Simulation summary

•Ge≡O3 defect near the GeO<sub>2</sub>/Ge(001) interface, 3.7 Å into the amorphous GeO2 from interface 2, total charge 0, reaction: Ge-H + H2O → Ge-OH + H2
functional: r2SCAN+rVV10
remark: one path at one site in one model; the products have a lower arrangement; not checked against measurements
FS energy vs. lone neutral passivated center and H<sub>2</sub>O(g): -0.18 eV

trivalent Si center back-bonded to two N atoms and one O atom near the Si(001)/Si<sub>2</sub>N<sub>2</sub>O interface, 3.4 Å into the amorphous Si2N2O from interface 2, total charge 0, reaction: Si-F + H2O → Si-OH + HF
functional: HISS
remark: one path at one site in one model; the end differs between HSE06 and r2SCAN; not checked against measurements
FS energy vs. lone neutral passivated center and H<sub>2</sub>O(g): 0.69 eV